Simulation summary

With r2SCAN+U, we obtain for FeO6Ra2Ru in P-6m2 a mean atomic volume of 14.5 Å³/atom.

With DFT-r2SCAN, we obtain for EuLa2S4 in I-42d a bulk modulus B of 69 GPa.

Calculations on GaNa3O6Y2 in C2/m with DD-r2SCANH with spin-orbit coupling yield a theoretical energy band gap of 6.63 eV.

Calculations on AlNaO4Ti in P21/m (no spin) with DFT-r2SCAN yield a calculated density of 3.32 g/cc and a cohesive energy of 5.96 eV/atom.

Calculations on B2GaLaO6 in R-3c with DFT-r2SCAN yield a calculated density of 4.94 g/cc, an energy relative to competing phases of 14 meV per atom and a cohesive energy of 6.45 eV/atom.

With DFT-r2SCAN, we obtain for BrClEu2F2 in P4/nmm (remark: the magnetic order is undecided) a net magnetization of 0.00 Bohr magnetons per atom.

Calculations on Na4ZnAs2 in R-3m with DFT-HSE06 yield a theoretical energy band gap of 1.21 eV.

With r2SCAN+U, we obtain for Fe9Li10O19 in P-1 a calculated density of 4.27 g/cc and an energy relative to competing phases of 47 meV per atom.

Calculations on CaO3V in P21/c with r2SCAN+U yield a mean atomic volume of 10.8 Å³/atom.

With DFT-r2SCAN, we obtain for CoIrOs2Re4 in Amm2 a calculated density of 20.61 g/cc, a cohesive energy of 7.39 eV/atom and a N(EF) of 0.363 per eV per atom.

With r2SCAN+U, we obtain for Li3Mn2(PO4)3 in P21/c (remark: the magnetic order is undecided) a net magnetization of 0.00 Bohr magnetons per atom.

Calculations on cesium hexachlorotantalate in C2/c with G0W0 with the Bethe-Salpeter equation (from r2SCAN) yield a theoretical optical energy gap from BSE on top of G0W0 of 3.41 eV, a lowest direct excitonic transition energy from G₀W₀ and the Bethe–Salpeter equation of 3.41 eV and a theoretical exciton binding energy Eb accounted for in the optical band gap of 1.99 eV.

With DFT-r2SCAN, we obtain for LuRe2 in P63/mmc a mean atomic volume of 17.9 Å³/atom.

Experimentally, Co5Y (CaCu5 type, P6/mmm) has an ordered moment of 1.72 μB (for Co, 3g site, neutron diffraction) and a saturation magnetisation of 1.06 T (298 K). Calculations on Co5Y in Cmmm with DFT-r2SCAN yield a largest local moment of 1.89 μ_B, a magnetisation μ0M of 1.12 T and an abs((N_↑ − N_↓)/(N_↑ + N_↓)) at EF of 65 %.

Calculations on CrF6PdRb in Imma with r2SCAN+U yield a net magnetization of 0.11 Bohr magnetons per atom.

With a test of r2SCAN's magnetic order (no splitting calculated), we obtain for copper bismuth oxide in Pnnm an average altermagnetic spin splitting (HSE06) of 0.000 eV.

Calculations on ILaN in C2/m with r2SCAN+rVV10 yield a mean atomic volume of 27.6 Å³/atom.

Calculations on RaRhO3 in P63/mmc with DFT-r2SCAN yield a formation energy from the elements of -1.82 eV/atom.

Experimentally, CoFe3 (phase not stated) has a saturation magnetisation of 2.504 T (298 K). With DFT-r2SCAN, we obtain for CoFe3 in R-3m a largest local moment of 2.95 μ_B, a magnetisation μ0M of 2.49 T, an abs((N_↑ − N_↓)/(N_↑ + N_↓)) at EF of 30 % and an energetic preference for ferromagnetism over the lowest-lying alternative ordering of 157 meV per magnetic atom.

With r2SCAN+rVV10, we obtain for AgScTe2 in P3m1 a net magnetization of 0.00 Bohr magnetons per atom.

Calculations on FeCr(BO3)2 in R-3 with r2SCAN+rVV10 yield a formation energy from the elements of -2.37 eV/atom.

Calculations on Nb7Rh in Pm-3 with DFT-PBE yield a mean atomic volume of 17.9 Å³/atom.

With DFT-r2SCAN, we obtain for Cu2HfLi2S4 in R-3m a calculated density of 4.89 g/cc, an energy relative to competing phases of 102 meV per atom, a cohesive energy of 4.37 eV/atom and a N(EF) of 0.29 per eV per atom.

In experiments on TlBr (cubic, Pm-3m), the band gap is 2.68 eV (298 K). Calculations on orthorhombic thallium bromide with DFT-HSE06 yield a theoretical energy band gap of 2.63 eV.